crystal & system & functional & remark & mean Born effective charge of O along a [e] & mean Born effective charge of O along b [e] & mean Born effective charge of O along c [e] \\
\hline
rutile cell of 8 TiO₂ formula units with 1 Ti replaced with Mg and 1 O atom removed & (101) film strained to lattice-match IrO₂, minimum-energy configuration among those sampled, P1 space group, ideal rutile coordinate system & PBEsol on r²SCAN+rVV10 geometries & not checked against measurements; for one orientation of the dopants & -2.82 & -2.71 & -3.16 \\
8-formula-unit anatase TiO₂ cell containing 2 Zn_Ti and 2 oxygen vacancies (V_O) & most stable configuration found, fully relaxed cell, P21 symmetry, ideal anatase axes with a ≤ b & PBEsol on r²SCAN+rVV10 geometries & not checked against measurements; the anatase cell is probably only metastable; the anatase cell is partly reconstructed & -2.60 & -2.56 & -2.65 \\
perovskite compound BaSnO₃ & P4/mmm film in (001) orientation, strained +1% along both in-plane directions, a ≤ b in the pseudocubic basis & PBEsol on r²SCAN+rVV10 geometries & not checked against measurements & -2.41 & -2.41 & -2.40 \\
rutile TiO2 with 2 Al for Ti and 1 O vacancy in 8 formula units & lowest arrangement found, (101) film clamped to the lattice of RuO2, space group P1, the ideal rutile cell's axes & PBEsol on r²SCAN+rVV10 geometries & not checked against measurements & -2.59 & -2.52 & -3.02 \\